## Ga dangling bond (backed by two As and one O) with Zn in place of the Ga near the interface of Al2O3 on cation-terminated In0.5Ga0.5As(001), depth 0.4 Å in In0.5Ga0.5As from interface 1, upper cation-terminated In0.5Ga0.5As(001)/Al2O3 interface
HISS results
remark: one site in one model; a hybrid's energy for a metal is a doubtful reference; not checked against measurements
passivation reaction energy (negative if exothermic) exchanging atoms with hcp Zn and α-Ga (Fermi level at mid-gap of In0.5Ga0.5As): -0.32 eV

## yttrium aluminum garnet (Y3Al5O12), gallium at the yttrium position (GaY)
HSE06 results
remark: a charge may not be stable; the carriers may be the host's own; a further charge may be stable
highest stable charge state: 2 e

## Ir(acac)(CO)2(g) + HCl(g) → IrCl(CO)2(g) + Hacac(g), Hacac: acetylacetone (enol), acac: acetylacetonate
ωB97X-D3(BJ) results
change in entropy from reactants to products at 298 K and 1 bar: 57.8 J/(mol K)

## otherwise bare GaSb(110), reaction PH2* + H* → PH* + H2(g) (elimination from an adsorbed fragment; the group's H leaves with the other site's H) at two bonded surface atoms (Ga-PH2 and Sb-H), 1.58 nm² slab cell
r2SCAN+rVV10 results
remark: not checked against measurements; a higher saddle may lie on the way
barrier height: 1.35 eV
backward barrier from the adsorbed products: 0.95 eV

## β-Si3N4(0001) with 6.0 NH2 and 6.0 NH per nm², reaction N-H* + TiCp(NMe2)3 → N-Ti(C5H5)(NMe2)2* + HNMe2 (first ligand exchange), 1.50 nm² cell
transition-state theory on rev-vdW-DF2//r2SCAN+rVV10 results
remark: r2SCAN+rVV10 missed its lab check on barriers
common logarithm of the rate coefficient in s⁻¹ for reaction from the adsorbed state at T = 100 °C: -7.7
common logarithm of the rate coefficient in s⁻¹ for reaction from the adsorbed state at T = 200 °C: -3.5
common logarithm of the rate coefficient in s⁻¹ for reaction from the adsorbed state at T = 300 °C: -0.8
common logarithm of the rate coefficient in s⁻¹ for reaction from the adsorbed state at T = 400 °C: 1.0

## single Cu adatom on monolayer h-BN under 3% of biaxial tension
rev-vdW-DF2 results
remark: the same calculation in r2SCAN+rVV10 missed its lab check on barriers
E_d (hopping, easiest direction): 0.092 eV

## rhombohedral perovskite lanthanum aluminum oxide, complex of nitrogen at the oxygen position and silicon at the aluminum position (NO–SiAl), defect charge of 0
r²SCAN results
average Bader charge of 4 O atoms 2.1 Å from the defect center: -1.56 e
Bader partial charge q on one oxygen atom lying 2.8 Å from the defect center: -1.55 e
average Bader charge of 3 La atoms 2.8 Å from the defect center: 2.12 e
Bader partial charge q on one aluminum atom lying 2.8 Å from the defect center: 2.51 e
Bader partial charge q on one lanthanum atom lying 2.9 Å from the defect center: 2.13 e
average Bader charge of 2 O atoms 3.4 Å from the defect center: -1.56 e

## an intermediate of the gas-phase insertion BCl3 + GeH2 → BCl2GeH2Cl, singlet, with both the old and the new bonds, off the path
PBE0-D3(BJ)//ωB97X-D3(BJ) results
remark: not checked against measurements
ΔH(298 K) relative to separated reactants: -86.5 kJ mol⁻¹

## amorphous gallium zinc oxide with an atomic Ga:Zn ratio of 2:1, O atom (bonded to 2 Ga; 3.54 Å from the defect) at an O vacancy holding two H (charge +2; as one H on metal and a hydroxyl; the missing O was bonded to 2 Ga and 1 Zn; nearest metals Ga at 1.8 Å, Ga at 1.9 Å, Zn at 3.2 Å, Ga at 3.4 Å and Ga at 3.5 Å)
r²SCAN results
remark: not checked against measurements; a learned potential made the glass; without the cell's charged background, about 0.2 eV higher per unit of positive charge; with the core hole its sign may differ
initial-state oxygen 1s core-electron binding energy minus its mean value in the film without defects: -0.61 eV
initial-state O 1s core-level binding energy shift relative to the same atom in the defect-free structure: 0.03 eV

## RP-type layered perovskite Sr4Ti3O10, (001) film clamped to the lattice of LaNiO3, space group Cmce, the ideal Ruddlesden-Popper cell's axes a ≤ b, single domain at 0 K and fixed strain
PBEsol results
remark: the same calculation in r2SCAN+rVV10 missed its lab check; the Ruddlesden-Popper cell can't hold tilts that may lower it
out-of-plane dielectric constant between fields of ±1 MV/cm: 57.2
out-of-plane induced polarization at 1 MV/cm: 4.97 μC/cm2
energy density ∫E dP on charging to 1 MV/cm along the surface normal: 2.46 J/cm³

## Si(001)-(2×1) surface terminated with hydrogen except at the reaction site, band of the Si-B stretch of BH2 bonded to two Si (one mode per cell) at the reacting site after the step BH3(g) → BH2* + H* (at neighbouring atoms of two dimers in one row (bare Si and bare Si)), lateral cell size 2.4 nm²
r2SCAN+rVV10 results
remark: the product may have lower forms
mean bond distance of the stretching bonds: 1.922 Å
axial component of the bond's Cartesian interatomic force constant: 14.5 eV/Å²

## clean (110) surface of tantalum, band of the bend of CH bonded to two C and Ru (mixed with the C-C stretch of CH bonded to two C and Ru; the 4th highest in wavenumber of 6 such; 2 modes per cell) at the reacting site after the step RuCp2 → Ru(C5H5)* + C5H5*, lateral cell size 1.2 nm²
r2SCAN+rVV10 results
remark: not checked against measurements; the product may have lower forms
I_IR per cell (E ⊥ surface): 0.3 km/mol

## isolated Ti adatom on strained Au(111) (in-plane ε_xx = ε_yy = −1.5%)
RPBE results
remark: the same calculation in r2SCAN+rVV10 missed its lab check on metal adatoms; the adatom is metastable, as it's lower once it enters or rearranges the surface
energy of adsorption from the free atom (negative for stable adsorption): -3.245 eV

## BAs (F-43m) with a substitutional carbon concentration of 2.3×10²¹ cm⁻³ (6.25% of the boron sublattice), neutral dopants in a periodic supercell, undoped r2SCAN lattice parameters, without SOC
LAK on r2SCAN geometries results
remark: the same calculation in HSE06 missed its lab check
calculated Δ(E_C − E_V) of the pristine host with the same density n of jellium-compensated electrons: -0.019 eV
optical effective mass of the undoped host with the same number of electrons added in a jellium background: 0.419 m_e
bare plasma frequency ω_p of the dopant-free host with equally many electrons in jellium: 2.74 eV

## wurtzite gallium(III) nitride (No. 186), complex of manganese at the gallium position and zinc at the gallium position (MnGa–ZnGa), charge -1, spin 2, about Cs symmetry, nucleus: Mn with 4 N at 1.89 to 2.01 Å, part of the defect and with the most spin
DD-PBE0 on HSE06 geometries results
remark: not checked against measurements; the sign means little, as η is near 1
C_Q(⁵⁵Mn): 43.2 MHz

## HfB2 (P6/mmm), N migration by the interstitial mechanism, at the highest saddle for diffusion in three dimensions, N next to 2 B and 3 Hf
r²SCAN results
remark: rough, from a coarse k-mesh
relaxation volume: 10.7 Å^3

## alpha-Al2O3 (R-3c), Hf on Al's site next to interstitial H, net spin 0 μB at charge +2 and 1 μB at charge +1, in a metastable form at charge +1
r²SCAN results
remark: one charge is never the lowest (negative U); the pair isn't bound at some charges; from an extrapolated curve; such values missed their lab check
reorganization energy in charge state +1, from the optimized geometry of charge state +2: 1.09 eV
mean number of phonons emitted (Huang–Rhys factor) on relaxing in charge state +1 from the charge +2 geometry: 15

## amorphous In-Ga-Zn-O (In:Ga:Zn = 5:1:3), O atom (bonded to 1 In, 1 Ga and 2 Zn; 2.49 Å from the defect) at an O vacancy (charge 0; the missing O was bonded to 1 In, 1 Ga and 1 Zn; nearest metals Ga at 1.4 Å, Zn at 1.6 Å, In at 2.1 Å, Zn at 3.3 Å and Zn at 3.4 Å)
HSE06 on r2SCAN geometries results
remark: such values missed their lab check; a learned potential made the glass
C_Q(¹⁷O): -2.38 MHz

## bare m-HfO2(001) surface, surface Hf atom (bonded to 6 O; 0.9 Å below the adsorbate-free surface's top heavy atom) beside reacted SiMe3(NHSiMe3) (split into C3H10NSi (on Hf) and C3H9Si (on O)), surface concentration Γ = 0.95 nm⁻²
PBEsol ΔSCF on r2SCAN+rVV10 geometries results
remark: its lab check passed, but had no case like this; the surface is metastable, as it has a lower form; its calibration, in a metal, may not carry over; other products may be lower; less sure for a transition metal in a compound
BE(Hf 4f7/2) relative to E_vac of the surface prior to adsorption (single-line experimental calibration): 21.62 eV

## reaction Rh(C2H4)(Cp)* → Rh(Cp)* + C2H4* on Rh(100)
r2SCAN+rVV10//rev-vdW-DF2 results
remark: this method puts whole depositions too far uphill; a bond is so stretched that an adsorbate may be little more than its pieces; a pose with a barely broken bond is lower
reaction energy at infinite separation of the adsorbed species: 0.38 eV

## monoclinic gallia, complex of iron at the gallium position and indium at the gallium position (FeGa–InGa), charge 0, spin 5/2, on the Ga site with 6 O at a mean 2.00 Å and the Ga site with 6 O at a mean 2.00 Å, about C1 symmetry, nucleus: O with 3 Ga at 1.86 to 2.07 Å and 1 Fe at 2.10 Å, 2.1 Å from the atom with the most spin
r2SCAN on HSE06 geometries results
e²qQ/h for ¹⁷O: -2.59 MHz
site spin magnetisation (Voronoi-cell integration): 0.082 electrons

## antiparallel bilayer of H-WTe2 on HfS2 sliding from AbC AcA to AbC BaB stacking, stacking written from the bottom layer up, anion sites capitalized, lattice mismatch fully accommodated by strain
optB86b-vdW results
remark: not checked against measurements; rough, as the gap is nearly or fully closed; sensitive to the choice of valence shells
interlayer binding energy (in AbC AcA stacking): 24.66 meV/Å²
sliding barrier (out of AbC AcA stacking): 33.86 meV per unit cell
sliding barrier per area (out of AbC AcA stacking): 3.072 meV/Å²
ΔE_slide out of the AbC BaB stacking configuration: 2.90 meV per unit cell
peak interlayer shear stress (out of AbC AcA stacking): 569 MPa

## [Hg(C2O4)2(H2O)2]2− in water, distorted square pyramidal, singlet, ligand bound by 3 carboxyl O; ligand, in any protonation state: oxalate
B3LYP-D4/C-PCM with no outer waters results
bond distance from mercury to the nearest carboxyl oxygen of the ligand: 2.149 Å
longest Hg–O(carboxyl) bond length: 2.394 Å
shortest mercury–water bond length: 2.591 Å
longest Hg–O(H2O) bond: 2.688 Å

## aqueous oxidation of the Ge-Ge bond of Ge(OH)2-Ge on an edge of a ten-atom cage cut from germanium and capped with H, as on a (100) face (a cluster model of germanium) by peracetic acid, microsolvated by 3 additional H2O, c(etchant) = 1 mol/L, oxidation in multiple steps
PBE0-D3(BJ)/SMD//B3LYP-D4 results
remark: this method missed its lab check; the change with temperature is unreliable; B3LYP-D4 and ωB97M-V disagree, so the saddle may be misplaced; ωB97M-V's barriers for Ge and SiGe are far above those from measured etch rates
base-10 logarithm of the per-bond Eyring rate in s⁻¹ at 80 °C and an etchant concentration of 1 mol L⁻¹: -1.0